{"formula": "Al₃ZnLa", "sg": "I4̄m2", "xc": "r2SCAN", "quadrupole coupling size (Zn) [MHz]": 11.0, "highest NQR line (Zn) [MHz]": 3.30}
{"formula": "C₁₂H₄Cl₈CrN₂", "sg": "C2/c", "xc": "r2SCAN+rVV10", "quadrupole coupling size (N) [MHz]": 1.05, "highest NQR line (N) [MHz]": 0.958}
{"formula": "Ba₂GeSb₄S₁₀", "sg": "P4₂/mbc", "xc": "r2SCAN+rVV10", "quadrupole coupling size (Ge) [MHz]": 8.31, "highest NQR line (Ge) [MHz]": 1.39}
{"formula": "Rh₄CoV₄", "sg": "I4/mmm", "xc": "r2SCAN", "quadrupole coupling size (Co) [MHz]": 37.1, "highest NQR line (Co) [MHz]": 7.94, "field gradient Vzz (Rh) [×10²¹ V/m²]": -3.07, "field gradient's asymmetry (Rh)": 0.39}
{"formula": "CuTiTe2", "sg": "P21/m", "xc": "r2SCAN", "quadrupole coupling size (Ti) [MHz]": 18.1, "highest NQR line (Ti) [MHz]": 3.82}
{"formula": "PdNiTi₄", "sg": "P4/mmm", "xc": "r2SCAN", "quadrupole coupling size (Pd) [MHz]": 85.8, "highest NQR line (Pd) [MHz]": 25.7}
{"formula": "Hf₂MnK₂Se₆", "sg": "C2/m", "xc": "r2SCAN+rVV10", "quadrupole coupling size (Mn) [MHz]": 1.53, "highest NQR line (Mn) [MHz]": 0.450, "field gradient Vzz (Hf) [×10²¹ V/m²]": -2.17, "field gradient's asymmetry (Hf)": 0.30, "quadrupole coupling size (Hf) [MHz]": 177, "highest NQR line (Hf) [MHz]": 37.6}
{"formula": "Ga₂Sr₅Ge", "sg": "I4/mcm", "xc": "r2SCAN", "quadrupole coupling size (Ge) [MHz]": 5.65, "highest NQR line (Ge) [MHz]": 0.942}
{"formula": "InKRb₂Sb₂", "sg": "Ibam", "xc": "r2SCAN+rVV10", "quadrupole coupling size (K) [MHz]": 2.93, "highest NQR line (K) [MHz]": 1.66, "field gradient Vzz (In) [×10²¹ V/m²]": 0.81, "field gradient's asymmetry (In)": 0.50, "quadrupole coupling size (In) [MHz]": 15.2, "highest NQR line (In) [MHz]": 2.48}
{"formula": "SnIn₂Zn", "sg": "P4/mmm", "xc": "r2SCAN", "quadrupole coupling size (In) [MHz]": 126, "highest NQR line (In) [MHz]": 21.0, "field gradient Vzz (Sn) [×10²¹ V/m²]": 5.13, "field gradient's asymmetry (Sn)": 0.00}
{"formula": "ZnCs₄Sb₂", "sg": "R3̄m", "xc": "r2SCAN+rVV10", "quadrupole coupling size (Sb) [MHz]": 136, "highest NQR line (Sb) [MHz]": 40.7}
{"formula": "BiCeO₂Cl₂", "sg": "P4mm", "xc": "r2SCAN+U", "quadrupole coupling size (O) [MHz]": 3.27, "highest NQR line (O) [MHz]": 0.888}
{"formula": "GdRu2Si2", "sg": "I4/mmm", "xc": "r2SCAN", "quadrupole coupling size (Ru) [MHz]": 69.2, "highest NQR line (Ru) [MHz]": 20.8, "field gradient Vzz (Si) [×10²¹ V/m²]": 2.43, "field gradient's asymmetry (Si)": 0.00}
{"formula": "GaZn₃Ca₂Ge₄", "sg": "P4̄m2", "xc": "r2SCAN", "quadrupole coupling size (Ga) [MHz]": 17.5, "highest NQR line (Ga) [MHz]": 8.75}
{"formula": "tetragonal Mo₂B", "sg": "I4/mcm", "xc": "r2SCAN", "quadrupole coupling size (B) [MHz]": 1.18, "highest NQR line (B) [MHz]": 0.590}
{"formula": "Mg₂Ba₂As₂O", "sg": "P6₃/mmc", "xc": "r2SCAN+rVV10", "quadrupole coupling size (As) [MHz]": 43.4, "highest NQR line (As) [MHz]": 21.7, "field gradient Vzz (O) [×10²¹ V/m²]": 3.56, "field gradient's asymmetry (O)": 0.00, "quadrupole coupling size (O) [MHz]": 2.20, "highest NQR line (O) [MHz]": 0.660}
{"formula": "CaCs₂H₄", "sg": "I4/mmm", "xc": "r2SCAN", "quadrupole coupling size (Ca) [MHz]": 0.925, "highest NQR line (Ca) [MHz]": 0.198}
{"formula": "Zr3NiIr2Zn2Al", "sg": "Amm2", "xc": "r2SCAN", "quadrupole coupling size (Zn) [MHz]": 4.91, "highest NQR line (Zn) [MHz]": 1.43, "field gradient Vzz (Al) [×10²¹ V/m²]": 0.43, "field gradient's asymmetry (Al)": 0.38, "quadrupole coupling size (Al) [MHz]": 1.53, "highest NQR line (Al) [MHz]": 0.448}
{"formula": "SrHF", "sg": "P4/nmm", "xc": "r2SCAN", "quadrupole coupling size (H) [MHz]": 0.0015, "highest NQR line (H) [MHz]": 0.0011, "field gradient Vzz (F) [×10²¹ V/m²]": 0.098, "field gradient's asymmetry (F)": 0.00}
{"formula": "Mo₃HfCs₂O₁₂", "sg": "C2/c", "xc": "r2SCAN", "quadrupole coupling size (Hf) [MHz]": 649, "highest NQR line (Hf) [MHz]": 126}
{"formula": "ScMg2CSb", "sg": "P4/mmm", "xc": "r2SCAN", "quadrupole coupling size (Mg) [MHz]": 23.4, "highest NQR line (Mg) [MHz]": 6.99, "field gradient Vzz (C) [×10²¹ V/m²]": -1.69, "field gradient's asymmetry (C)": 0.00, "field gradient Vzz (Sb) [×10²¹ V/m²]": -3.30, "field gradient's asymmetry (Sb)": 0.00}
{"formula": "PrNiO3", "sg": "R-3c", "xc": "r2SCAN+U", "quadrupole coupling size (O) [MHz]": 7.02, "highest NQR line (O) [MHz]": 2.11}
{"formula": "TiNbRhAu", "sg": "P4mm", "xc": "r2SCAN", "quadrupole coupling size (Nb) [MHz]": 6.53, "highest NQR line (Nb) [MHz]": 1.09, "field gradient Vzz (Rh) [×10²¹ V/m²]": 3.61, "field gradient's asymmetry (Rh)": 0.00}
{"formula": "LaMgPd6", "sg": "P4/mmm", "xc": "r2SCAN", "quadrupole coupling size (Mg) [MHz]": 0.822, "highest NQR line (Mg) [MHz]": 0.247}
{"formula": "SnInRu", "sg": "P4/nmm", "xc": "r2SCAN", "quadrupole coupling size (In) [MHz]": 139, "highest NQR line (In) [MHz]": 23.1, "field gradient Vzz (Sn) [×10²¹ V/m²]": -8.29, "field gradient's asymmetry (Sn)": 0.00}
{"formula": "Pd₂TiSr", "sg": "P4/mmm", "xc": "r2SCAN", "quadrupole coupling size (Ti) [MHz]": 13.7, "highest NQR line (Ti) [MHz]": 2.93, "field gradient Vzz (Pd) [×10²¹ V/m²]": -6.40, "field gradient's asymmetry (Pd)": 0.00, "quadrupole coupling size (Pd) [MHz]": 102, "highest NQR line (Pd) [MHz]": 30.6}
{"formula": "Al₂Cu₃Lu", "sg": "Cmmm", "xc": "r2SCAN", "quadrupole coupling size (Al) [MHz]": 3.10, "highest NQR line (Al) [MHz]": 0.927}
{"formula": "Au₅SrGe₂", "sg": "Immm", "xc": "r2SCAN", "quadrupole coupling size (Ge) [MHz]": 40.1, "highest NQR line (Ge) [MHz]": 6.53}
{"formula": "Rb2Zn2OS2", "sg": "C2/m", "xc": "r2SCAN", "quadrupole coupling size (Zn) [MHz]": 17.4, "highest NQR line (Zn) [MHz]": 4.90, "field gradient Vzz (O) [×10²¹ V/m²]": 10.3, "field gradient's asymmetry (O)": 0.15, "quadrupole coupling size (O) [MHz]": 6.38, "highest NQR line (O) [MHz]": 1.90}
{"formula": "Be₉Nb₂Hf", "sg": "R3̄m", "xc": "r2SCAN", "quadrupole coupling size (Nb) [MHz]": 33.2, "highest NQR line (Nb) [MHz]": 5.53}
{"formula": "MnTlAsI₆", "sg": "P312", "xc": "r2SCAN+U+rVV10", "quadrupole coupling size (I) [MHz]": 673, "highest NQR line (I) [MHz]": 182}
{"formula": "ZrScCS", "sg": "P6₃mc", "xc": "r2SCAN", "quadrupole coupling size (Zr) [MHz]": 0.253, "highest NQR line (Zr) [MHz]": 0.076, "field gradient Vzz (C) [×10²¹ V/m²]": 0.47, "field gradient's asymmetry (C)": 0.00, "field gradient Vzz (S) [×10²¹ V/m²]": 2.11, "field gradient's asymmetry (S)": 0.00}